Computed values

1. second intermediate formed when F⁻ cleaves the Si-Ge bond of SiH2(GeH3)-GeH3 (cluster model of SiGe) in water, 6 further explicit waters, etchant at 1 mol/L, associative path; at this point: with the bond broken and a new group on the center: B3LYP-D4/C-PCM Si(central)–Ge(leaving) bond length 4.360 Å, Si–F bond distance (new bond) 1.665 Å, angle θ between the newly formed bond and the bond to the leaving group (LG) 82 degrees
2. Ir(111)/w-Al0.86Sc0.14N(0001)/Ir(111) capacitor in short circuit, 8 cation layers, ordered zigzag chains of the minority cation, mismatch taken up by straining the fcc Ir, abrupt interfaces, no domain walls: RPBE on r2SCAN+rVV10 geometries (remark: the same calculation in HSE06 missed its lab check) n-type SBH (polarization away from the interface) 1.98 eV, Schottky barrier for electrons ΦBn (P toward the contact) 2.28 eV, p-type SBH (polarization away from the interface) 1.56 eV, hole Schottky barrier height with polarization pointing toward the interface 1.26 eV
3. wurtzite Al0.75Sc0.25N with Hf on 6.25% of the cation sites and compensating vacancies on 2.08% of the cation sites, (0001) film at 0% biaxial strain, one quasi-random Al32Sc12Hf3N48 cell, uniform polarization reversal through the layered hexagonal structure: r2SCAN+rVV10 transition-state cell volume normalised by the number of cation sites 20.85 Å^3, saddle-point c/a ratio 1.373, computed VBM–CBM gap (at the transition state) 1.97 eV
4. bare alpha-Al2O3(0001), one impact of a neutral 50 eV Ar atom, incident along the normal, aimed at a point 0.1 Å from the highest Al atom, on a line that passes 0.10 Å from Al at the top and 1.61 Å from O 0.1 Å below the top, slab at 0 K, depths below the host's highest atom, negative above it: r2SCAN molecular dynamics (remark: one trajectory, not a mean) lattice kinetic energy of the slab at time 52.3 fs 21.84 eV, lattice kinetic energy of the slab at time 75.3 fs 13.61 eV, lattice kinetic energy of the slab at time 94.5 fs 13.68 eV, lattice kinetic energy of the slab at time 112.3 fs 10.00 eV, lattice kinetic energy of the slab at time 129.6 fs 11.49 eV, lattice kinetic energy of the slab at time 171.8 fs 8.68 eV
5. deprotonation of [Ag(NO3)(H2O)3] in water to give [Ag(NO3)(OH)(H2O)]⁻, H2O and H⁺, ligand, in any protonation state: nitrate: r2SCAN-D4/SMD//B3LYP-D4 with 12 explicit outer waters (remark: the same calculation in ωB97M-V/SMD missed its lab check; the method's mean absolute error on like measurements is 2.6 log units) pKa (25 °C) 9.3
6. ZnTe (zinc telluride), substitutional Al impurity at the Zn site adjacent to interstitial H, trigonal C_3v center, charge q = 0: RPBE at r2SCAN's lattice Al-H bond distance at the defect in the 64-site cell with one k-point 1.619 Å
7. Cu(iPr-amd) adsorbed on Al/Cu-terminated η2-CuAl(001) (axes b < c < a), iPr-amd: N,N'-diisopropylacetamidinate: rev-vdW-DF2 (remark: this method missed its lab check) energy of adsorption (negative = exothermic) -4.29 eV, formation energy taking Cu(s), CH4(g), NH3(g) and H2(g) as the reference states 5.29 eV
8. anatase TiO2 with 1 La for Ti and 1 Cl for O in 16 formula units, lowest arrangement found, stress-free, space group P1, the ideal anatase cell's axes a ≤ b, single domain at 0 K and fixed strain: PBEsol (remark: the same calculation in r2SCAN+rVV10 missed its lab check; the cell is polar, so this may be a frozen ferroelectric's response) dielectric constant along b between fields of ±1 MV/cm 46.8, change in b-axis polarization from 0 to 1 MV/cm, for the stiffer sign of the field 3.96 μC/cm2, volumetric capacitive energy density at 1 MV cm⁻¹ along b, for the field sign giving the smaller induced polarization 1.93 J/cm³, b-axis polarisation at 1 MV/cm relative to zero field (softer sense) 4.15 μC/cm2, energy-storage density W at E = 1 MV/cm (E ∥ b, softer polarity) 2.07 J/cm³
9. (111) face of silicon with F at a coverage of 5.2 nm⁻² substituting for Cl in an original termination of one Cl per outermost atom, recoil ejection of SiF from the surface, one run with SiF recoiling as a unit at an initial 7.684 eV along the outward normal, bound to the surface by 3 Si–Si bonds, its Si starting 2.06 Å below the uppermost atom, 1.15 nm² supercell at 0 K: r2SCAN molecular dynamics maximum atomic displacement in the slab as the SiF clears the surface 0.40 Å
10. Ru(dmbd)(CO)3 adsorbed on Ru(0001) precovered with 7.5 CO per nm², 1.59 nm² cell, dmbd: 2,3-dimethylbutadiene: rev-vdW-DF2 (remark: this method missed its lab check on clean surfaces) energy of adsorption (negative = exothermic) -3.32 eV
11. TiSi (titanium monosilicide) (Pnma, orthorhombic), vacancy-mediated Mn diffusion, substituting for Ti, with an Ti vacancy partner, cell setting b < c < a: r²SCAN manganese Bader net charge in the minimum-energy state 0.55 e, m_Mn, lowest-energy state 3.15 μB, ground-state relaxation volume -4.1 Å^3, closest Mn-Si contact in the lowest-energy structure 2.52 Å, closest Mn-Ti contact in the lowest-energy structure 3.22 Å
12. α-cristobalite SiO2(101) with 4.9 single silanols per nm², band of the bend of OH bonded to Si (mixed with the Si-O stretch of OH bonded to Si; motion of the slab's own bonds; 2 modes per cell) at the reacting site after the step O-MoOCl3* + H → O-MoOCl2* + HCl (earlier: MoOCl4 binds at O-H and loses Cl as HCl), 1.6 nm² cell: r2SCAN+rVV10 (remark: such values missed their lab check in r2SCAN+rVV10; the product may have lower forms) intensity-weighted centroid of the harmonic frequencies 915 1/cm